Calculated properties

Zr4N3 [Cmmm] / HSE06 / formation energy -1.64 eV per atom
MgZr3 [Cmcm] / PBEsol / bulk elastic modulus 82 GPa
Ga4NP2Sb [P3m1] / TM (remark: doubtful: it includes the strain energy of another functional's geometry) / formation energy -0.07 eV per atom
V8Pd [I4/mmm] / HISS / calculated band gap Eg 0.00 eV
Cd3Pt4Ga [I4/mmm] / r2SCAN / mean atomic volume 16.4 A^3/atom
Cd2STe [R3m] / HSE06 / calculated band gap Eg 0.82 eV
Sr3CaS3O [P4/mmm] / r2SCAN (remark: doubtful: the cell and its end members may not have kept one structure) / mixing energy relative to Sr3CaO4 and Sr3CaS4 in the Pm-3m structure 177.8 meV/atom
TaW5Mo2 [I4/mmm] / PET-OMat-S (machine-learned potential) / bulk elastic modulus 271 GPa
Al2Ge2O7 [C2/m] / SevenNet-l3i5 (machine-learned potential) / formation energy -2.17 eV per atom
Al2AsSb [R-3m] / PET-OMAD-S (machine-learned potential) / elastic tensor component C44 43.40 GPa / polycrystalline Poisson's ratio ν (Hill average) 0.304 / longitudinal sound speed in the polycrystalline material 4.730 km/s / transverse wave speed cT in a polycrystalline solid 2.512 km/s / Debye characteristic temperature from elastic data 305.9 K
Pb4SnTe5 [I4/mmm] / HSE06 / length of lattice vector a 4.588 angstrom / cell length c 32.44 angstrom / density 7.712 g/cm3 / average nearest-neighbor distance ⟨dNN⟩ 3.224 angstrom
LiAlSn2O6 [R3] / SevenNet-0+D3(BJ) (machine-learned potential) / elastic tensor component C44 75.73 GPa / polycrystalline Poisson's ratio ν (Hill average) 0.262 / longitudinal sound speed in the polycrystalline material 6.523 km/s / transverse wave speed cT in a polycrystalline solid 3.704 km/s / Debye characteristic temperature from elastic data 556.1 K
BaCa2Zn [P4/mmm] / vdW-DF-cx / formation energy -0.09 eV per atom
SrAg2GaGe [I4mm] / AM05 / average DOS within approximately ±0.2 eV of the Fermi level 0.395 states/eV per atom
TiTa2Ir [P42/mmc] / PET-OMat-S (machine-learned potential) / mean atomic volume 16.8 A^3/atom
Li2NbAsO6 [R-3] / SevenNet-0 (machine-learned potential) / lowest zone-center optical phonon frequency (negative if imaginary) 106.6 cm-1